| formula | space group | case | method | result |
|---|---|---|---|---|
| SrMn2As2 | P-3m1 | no spin | DFT-PBEsol | near-Fermi-level density of states (DOS, window half-width ≈ 0.4 eV) 1.140 states/eV per atom; energy relative to the FM-initialized state 270.2 meV per Mn atom |
| ReTiS2Se2 | - | 2D slab | DFT-PBE | near-Fermi-level density of states (DOS, window half-width ≈ 0.2 eV) 0.337 states/eV per atom |